{"formula": "hexagonal WC", "xc": "BEEF-vdW", "near-Fermi-level density of states (DOS, window half-width ≈ 0.4 eV) [states/eV per atom]": 0.159}
{"formula": "MoMnFeAl", "sg": "P4mm", "case": "substitutional vanadium on the manganese site, 1 in 8", "xc": "v2-sregTM", "near-Fermi-level density of states (DOS, window half-width ≈ 0.4 eV) [states/eV per atom]": 0.609}
{"formula": "Ag3Te2", "sg": "P2", "xc": "PBEsol", "near-Fermi-level density of states (DOS, window half-width ≈ 0.4 eV) [states/eV per atom]": 0.448}
{"formula": "BaCuBi", "sg": "P-6m2", "case": "point defect V_{Bi}⁰, 24-atom cell", "xc": "optB88-vdW", "near-Fermi-level density of states (DOS, window half-width ≈ 0.4 eV) [states/eV per atom]": 0.297}
{"formula": "Ti2TaRu6Al3", "sg": "P-3m1", "xc": "vdW-DF2", "near-Fermi-level density of states (DOS, window half-width ≈ 0.4 eV) [states/eV per atom]": 0.706}
{"formula": "Ti3Sn", "sg": "Pm-3m", "case": "point defect Cu_{Ti}, 1 in 24", "xc": "PBEsol", "near-Fermi-level density of states (DOS, window half-width ≈ 0.4 eV) [states/eV per atom]": 1.387}
{"formula": "La2Ni4GaSi3", "sg": "P-4m2", "xc": "r2SCAN+rVV10", "near-Fermi-level density of states (DOS, window half-width ≈ 0.4 eV) [states/eV per atom]": 0.662}
{"formula": "Sc4BiSb2", "sg": "I-42d", "case": "point defect Ge_{Sb}, 1 in 8", "xc": "r2SCAN+SOC", "near-Fermi-level density of states (DOS, window half-width ≈ 0.4 eV) [states/eV per atom]": 0.935}
{"formula": "La3YGa4", "sg": "P4/mmm", "case": "neutral La-on-Y antisite, 32-atom cell", "xc": "r2SCAN+SOC", "near-Fermi-level density of states (DOS, window half-width ≈ 0.4 eV) [states/eV per atom]": 0.541}
{"formula": "InGa3N2As2", "sg": "Cmm2", "case": "point defect V_{Ga}⁰ (site 1 of 2), 32-atom cell", "xc": "r2SCAN", "near-Fermi-level density of states (DOS, window half-width ≈ 0.4 eV) [states/eV per atom]": 0.144}
{"formula": "Sn3WSe8", "sg": "P-3m1", "xc": "rVV10", "near-Fermi-level density of states (DOS, window half-width ≈ 0.4 eV) [states/eV per atom]": 0.547}
{"formula": "FePdNi6", "sg": "P-6m2", "xc": "r2SCAN+rVV10", "near-Fermi-level density of states (DOS, window half-width ≈ 0.4 eV) [states/eV per atom]": 1.030, "spin polarization near the Fermi level [%]": -71.01, "largest single-site spin moment (m_max) [μ_B]": 3.237}
{"formula": "Zr3Ti3GaSb2", "sg": "P-62m", "case": "point defect Pb_{Sb}, 1 in 6", "xc": "optB88-vdW", "near-Fermi-level density of states (DOS, window half-width ≈ 0.4 eV) [states/eV per atom]": 0.698}
{"formula": "WCr4Al", "sg": "F-43m", "case": "point defect He_{i}⁰, 24-atom cell", "xc": "PBEsol", "near-Fermi-level density of states (DOS, window half-width ≈ 0.4 eV) [states/eV per atom]": 0.712}
{"formula": "hP12-WB2", "case": "point defect Mn_{W}, 1 in 16", "xc": "r2SCAN+rVV10", "near-Fermi-level density of states (DOS, window half-width ≈ 0.4 eV) [states/eV per atom]": 0.264}
{"formula": "FeCo3Ga4", "sg": "P4/mmm", "xc": "BEEF-vdW", "near-Fermi-level density of states (DOS, window half-width ≈ 0.4 eV) [states/eV per atom]": 0.631, "spin polarization near the Fermi level [%]": -20.99, "largest single-site spin moment (m_max) [μ_B]": 2.134}
{"formula": "LaPt2PdSi2", "sg": "C2/m", "xc": "r2SCAN", "near-Fermi-level density of states (DOS, window half-width ≈ 0.4 eV) [states/eV per atom]": 0.448}
{"formula": "W", "xc": "OFR2", "near-Fermi-level density of states (DOS, window half-width ≈ 0.4 eV) [states/eV per atom]": 0.521}
{"formula": "Ti4V9", "sg": "R-3m", "case": "point defect Vac_{Ti}⁰ (16-fold site), 52-atom cell", "xc": "GAM", "near-Fermi-level density of states (DOS, window half-width ≈ 0.4 eV) [states/eV per atom]": 1.607}
{"formula": "SrMo2Si2C", "sg": "P4/mmm", "xc": "PBEsol", "near-Fermi-level density of states (DOS, window half-width ≈ 0.4 eV) [states/eV per atom]": 0.467}
{"formula": "TaRuB", "sg": "Pmma", "case": "point defect V_{Ru}⁰ (3-fold site), 36-atom cell", "xc": "PBEsol", "near-Fermi-level density of states (DOS, window half-width ≈ 0.4 eV) [states/eV per atom]": 0.456}
{"formula": "CoPt2Al4", "sg": "C2/m", "xc": "HISS", "near-Fermi-level density of states (DOS, window half-width ≈ 0.4 eV) [states/eV per atom]": 0.129}
{"formula": "Ti5O", "sg": "C2/c", "xc": "AM05", "near-Fermi-level density of states (DOS, window half-width ≈ 0.4 eV) [states/eV per atom]": 0.899}
{"formula": "PuH2", "sg": "Fm-3m", "case": "La substituting for Pu, 1 in 8", "xc": "r2SCAN", "remark": "not the ground state", "near-Fermi-level density of states (DOS, window half-width ≈ 0.4 eV) [states/eV per atom]": 0.762, "spin polarization near the Fermi level [%]": 65.74, "total magnetization of the cell [μ_B]": 37.34, "largest single-site spin moment (m_max) [μ_B]": 5.283}
{"formula": "Co6Al5Ge", "sg": "Cmmm", "case": "Cu substituting for Co (14-fold site), 16.7% Cu", "xc": "PBEsol", "near-Fermi-level density of states (DOS, window half-width ≈ 0.4 eV) [states/eV per atom]": 0.549, "spin polarization near the Fermi level [%]": 7.01, "total magnetization of the cell [μ_B]": 1.299, "largest single-site spin moment (m_max) [μ_B]": 0.445}
{"formula": "δ3-MoN", "xc": "HSE06", "near-Fermi-level density of states (DOS, window half-width ≈ 0.4 eV) [states/eV per atom]": 0.268}
{"formula": "Li2MnZrSe4", "sg": "P2/m", "case": "point defect Zr_{Li}⁰ (site 1 of 2), 32-atom cell", "xc": "HSE06", "remark": "not the ground state", "near-Fermi-level density of states (DOS, window half-width ≈ 0.4 eV) [states/eV per atom]": 0.122, "spin polarization near the Fermi level [%]": -50.46, "total magnetization of the cell [μ_B]": 18.99, "largest single-site spin moment (m_max) [μ_B]": 4.577}
{"formula": "MgTi4InC2", "sg": "P-6m2", "case": "point defect Pb_{Mg}, 1 in 4", "xc": "LAK", "near-Fermi-level density of states (DOS, window half-width ≈ 0.4 eV) [states/eV per atom]": 0.451}
{"formula": "Ti2Ir9Ni", "sg": "P4/mmm", "case": "point defect H_{i}⁰, 48-atom cell", "xc": "r2SCAN", "near-Fermi-level density of states (DOS, window half-width ≈ 0.4 eV) [states/eV per atom]": 0.862}
{"formula": "Ta3Si2", "sg": "P4/mbm", "case": "point defect O_{i}⁰, 30-atom cell", "xc": "vdW-DF3-opt2", "near-Fermi-level density of states (DOS, window half-width ≈ 0.4 eV) [states/eV per atom]": 0.524}
{"formula": "ordered Ge2.5Si2.5C", "sg": "P1", "case": "point defect V_{C}⁰ (next to 1 Ge and 3 Si), 24-atom cell", "xc": "r2SCAN", "near-Fermi-level density of states (DOS, window half-width ≈ 0.4 eV) [states/eV per atom]": 0.174}
{"formula": "MnFe4PdNi4", "sg": "P4mm", "case": "point defect Pt_{Fe} (site 2 of 4), 25% Pt", "xc": "optB88-vdW", "near-Fermi-level density of states (DOS, window half-width ≈ 0.4 eV) [states/eV per atom]": 1.079, "spin polarization near the Fermi level [%]": -31.75, "largest single-site spin moment (m_max) [μ_B]": 3.304}